Calculated properties

Crystal; Case; Functional; Remark; In-O distance (bond to the leaving group) [Å]; Magnitude of the imaginary frequency [cm-1]
third transition state in the aqueous cleavage of the In-O bond of [In(OH)3-OSi(OH)3]⁻ (a cluster model of a silicate of In) by HF2⁻; "3 further explicit waters, etchant at 1 mol/L, a path on which the metal first binds the new group; at this point: In-O breaks and 2 H transfers"; B3LYP-D4/C-PCM; continuum solvation is poor at so high a charge; 2.441; 1134